Calculated properties

[r2SCAN] ZnCuRbTe2 (#8), without spin polarization: formation energy per atom = -0.65 eV atom⁻¹
[r2SCAN+rVV10] Pb2InTe2I (Cmcm): formation energy per atom = -0.45 eV atom⁻¹
[r2SCAN] Ti3Mg5Li2O5N3F2 (#123): formation energy per atom = -2.67 eV atom⁻¹
[r2SCAN] Sn2Lu2O7 (#227): formation energy per atom = -2.79 eV atom⁻¹
[r2SCAN] InSi24As8 (P-3m1): formation energy per atom = -0.01 eV atom⁻¹
[r2SCAN] ThMnNi4 (F-43m): formation energy per atom = -0.33 eV atom⁻¹
[PBEsol] Au4Cu20La11Ba2Cs (#166): formation energy per atom = -0.25 eV atom⁻¹
[r2SCAN+rVV10] Ti6BiPb17O36 (#8): formation energy per atom = -1.77 eV atom⁻¹
[r2SCAN] InTi2O (#12), without spin polarization: formation energy per atom = -1.40 eV atom⁻¹
[HSE06] BAsO3 (#161): formation energy per atom = -1.78 eV atom⁻¹
[r2SCANh] Lu15Ti7WO40H (#1): formation energy per atom = -3.50 eV atom⁻¹
[r2SCAN] IrBa2O4 (#15): formation energy per atom = -2.13 eV atom⁻¹
[r2SCAN] KBa2Mo2ReO12 (C2/c): formation energy per atom = -2.52 eV atom⁻¹
[r2SCAN] HfFeCo (Imma): formation energy per atom = -0.27 eV atom⁻¹
[r2SCAN+rVV10] Ba8Bi4Rh3IrO20 (P1): formation energy per atom = -2.00 eV atom⁻¹
[r2SCAN] Hf2HgYN2 (#194): formation energy per atom = -1.37 eV atom⁻¹